{"compound": "RhInBr6", "space_group": "C2, monoclinic", "system": "2D sheet, 2L", "method": "vdW-DF-cx", "cleavage energy [J/m2]": 0.24}